Calculated properties

- O vacancy with added Cl near the amorphous SiO2/amorphous InGaZnO4 interface, at a depth of 3.3 Å in amorphous InGaZnO4 from interface 1: r²SCAN (remark: one site in one model; shallow levels aren't counted; includes a wider rearrangement of the stack) stable charge across the gap of amorphous InGaZnO4 1 e